r2SCAN run on HgPbBaF6 [P-6] finished: ion-clamped dielectric constant (r²SCAN) = 3.25
r2SCAN run on calcium fluoroberyllate [Cmcm] finished: ion-clamped dielectric constant (r²SCAN) = 2.02
r2SCAN run on Bi2Ge3Te6 [R-3m] finished: ion-clamped dielectric constant (r²SCAN) = 38.26
r2SCAN run on LiCsBr2 [P4/nmm] finished: ion-clamped dielectric constant (r²SCAN) = 2.79
r2SCAN run on pyrargyrite silver thioantimonite [R3c] finished: ion-clamped dielectric constant (r²SCAN) = 8.54
r2SCAN run on YRb3Cl6 [R-3c] finished: ion-clamped dielectric constant (r²SCAN) = 2.31
r2SCAN run on B3O4F [Pca21] finished: ion-clamped dielectric constant (r²SCAN) = 2.55
r2SCAN run on HgNa4P2 [R-3m] finished: ion-clamped dielectric constant (r²SCAN) = 5.30
r2SCAN run on WHgPbSrO6 [R3] finished: ion-clamped dielectric constant (r²SCAN) = 5.26
r2SCAN run on TiBe2La2O7 [P21] finished: ion-clamped dielectric constant (r²SCAN) = 3.89
r2SCAN run on BeGeN2 [I-42d] finished: ion-clamped dielectric constant (r²SCAN) = 4.93
r2SCAN run on CsLiSO4 [Pna21] finished: ion-clamped dielectric constant (r²SCAN) = 2.32
r2SCAN run on ThIF3 [P-6m2] finished: ion-clamped dielectric constant (r²SCAN) = 3.44
r2SCAN run on alpha-Zn2BaAs2 finished: ion-clamped dielectric constant (r²SCAN) = 12.49
r2SCAN run on double perovskite InLiK2F6 finished: ion-clamped dielectric constant (r²SCAN) = 2.09
r2SCAN run on SrGaBO4 [Cc] finished: ion-clamped dielectric constant (r²SCAN) = 3.10
r2SCAN run on Li5AlS4 [P21/m] finished: ion-clamped dielectric constant (r²SCAN) = 3.98
r2SCAN run on SnRb4Cl6 [R-3c] finished: ion-clamped dielectric constant (r²SCAN) = 2.79
r2SCAN run on AlNaS2 [I-42d] finished: ion-clamped dielectric constant (r²SCAN) = 3.75
r2SCAN run on barium fluorochloride [F-43m] finished: ion-clamped dielectric constant (r²SCAN) = 2.53
r2SCAN run on lanthanum oxybromide [P4/nmm] finished: ion-clamped dielectric constant (r²SCAN) = 4.30
r2SCAN run on ScCuBaSe3 [Cmcm] finished: ion-clamped dielectric constant (r²SCAN) = 7.71
r2SCAN run on Tl3SbS3 [R3m] finished: ion-clamped dielectric constant (r²SCAN) = 10.38
r2SCAN run on rubidium orthovanadate [P21] finished: ion-clamped dielectric constant (r²SCAN) = 2.73
r2SCAN run on AuNa5As2 [R-3m] finished: ion-clamped dielectric constant (r²SCAN) = 7.45
r2SCAN run on Tl2BrCl [R-3m] finished: ion-clamped dielectric constant (r²SCAN) = 4.30
r2SCAN run on SrCs2Cl4 [I4/mmm] finished: ion-clamped dielectric constant (r²SCAN) = 2.39
r2SCAN run on BeNaP [P-6m2] finished: ion-clamped dielectric constant (r²SCAN) = 6.28
r2SCAN run on Hg2As3Br [C2/c] finished: ion-clamped dielectric constant (r²SCAN) = 11.72
r2SCAN run on I-copper tungsten sulfide finished: ion-clamped dielectric constant (r²SCAN) = 5.75
r2SCAN run on SrCeN2 [I41/amd] finished: ion-clamped dielectric constant (r²SCAN) = 8.00
r2SCAN run on dicalcium aluminate [Pmc21] finished: ion-clamped dielectric constant (r²SCAN) = 3.22